Calculated properties

C15 NbCr2 (Fd-3m), In substituting for Cr, 1 in 16 by r2SCAN+rVV10 (remark: doubtful: it includes the strain energy of another functional's geometry) → substitution energy 0.7 eV
copper(II) molybdate-III, (001) face, 17.4 Å thick by LDA (remark: not the ground state; doubtful: the run may have ended in a false, metastable or unconverged electronic or spin state) → net spin moment 0.0 Bohr magnetons per atom
La₃GaO (P4/mmm, tetragonal) by MACE-MPA-0 (machine-learned potential) (remark: doubtful: it relaxed to a cell whose proportions differ from the given one's by over 8%) → cell volume per atom 24 Å³ per atom
Pr2O2S (P-3m1) by LDA+U → net spin moment 0.8 Bohr magnetons per atom
rock salt scandium mononitride, neutral native N interstitial, Sc-rich environment, 32 atoms per supercell by PET-OMat-S (machine-learned potential) → ΔE_f 7.8 eV
In₅SnSb₂AsTe (P1, triclinic) by PET-OMat-S (machine-learned potential) → bulk modulus B 37 GPa
PtAu₈Ag₆ (R-3, rhombohedral), neutral Au vacancy defect (next to 6 Ag and 7 Au), 30-atom supercell by vdW-DF2 → electronic density of states near the Fermi level (within about 0.4 eV) 0.278 states/eV per atom
CoNi₅ (P4/mmm, tetragonal), (101) face, 4.8 Å thick by HSE06 (remark: doubtful: the cells may be in different spin or electronic states, so their differences needn't come from the stated change) → electron work function 4.1 eV
cuprous chromite (CuCrO₂) (C2/m, monoclinic), neutral Cu antisite on the Cr site, 32-atom supercell, referenced to the pure elements by HSE06 (remark: doubtful: it includes the strain energy of another functional's geometry) → ΔE_f 5.3 eV
InGa3AsBi3 (Pmm2) by PET-OMAD-S (machine-learned potential) → cell volume per atom 31 Å³ per atom
Sn₂ZnO₃ (Pmmn, orthorhombic) by rVV10 → cell volume per atom 18 Å³ per atom
2H-niobium disulphide, Si atom occupying a S lattice site, 1 out of 16 by LDA (remark: doubtful: it includes the strain energy of another functional's geometry) → substitution energy 1.8 eV
HfSeHBr, two-dimensional (2D) nanosheet by WC (remark: doubtful) → CBM depth below vacuum 4.1 eV
SrCaAl₄O₈ (Imm2, orthorhombic), neutral native Al interstitial, 42-atom supercell, referenced to the pure elements by r2SCAN+D3(BJ) → ΔE_f 4.4 eV
ZrNbNO₃ (P2₁, monoclinic), (100) face, 14.9 Å thick by HISS (remark: doubtful: it includes the strain energy of another functional's geometry) → surface energy per unit area 1.4 J/m2
W3B2 (P4/mbm) by PBEsol → electronic density of states near the Fermi level (within about 0.2 eV) 0.403 states/eV per atom, Hill shear modulus 191.2 GPa, Young's modulus (Voigt–Reuss–Hill average) 485.3 GPa, second-order elastic constant C11 602.6 GPa, second-order elastic constant C12 196.8 GPa, second-order elastic constant C13 250.9 GPa
cassiterite (stannic oxide), As atom occupying a Sn lattice site, 1 out of 8 by optB86b-vdW (remark: doubtful: it includes the strain energy of another functional's geometry) → substitution energy 2.7 eV
Sr3Cu2Ge3 (Cmcm), (010) surface, 11.4 Å film by WC → electronic density of states near the Fermi level (within about 0.2 eV) 0.726 states/eV per atom
Cs5AuAs2 (R-3m), (11-20) surface, 12.3 Å film by r2SCAN → E_vac − E_VBM 1.8 eV
CaAg₂GeS₄ (I222, orthorhombic) by PBEsol → median energy of optical transitions 4.720 eV
InAl3B2As6 (P1) by r2SCAN → length of lattice vector a 3.858 Å, lattice constant b 6.690 Å, cell length c 10.38 Å
La3Ga2Ge4, (001) film, about 8 Å thick (on the ordered crystal's own axes), with Zn for the outermost Ga by optB88-vdW → electronic density of states near the Fermi level (within about 0.2 eV) 0.428 states/eV per atom
Na₂PbMnBr₆ (R3, rhombohedral), neutral Pb antisite on the Br site (site 2 of 2), 30-atom supercell by r2SCAN → computed maximum gap around the Fermi energy 1.176 eV, computed ε(lowest unoccupied) − ε(highest occupied) 0.539 eV
Bi2Te2S (P-1) by PBEsol → computed ε(lowest unoccupied) − ε(highest occupied) 0.178 eV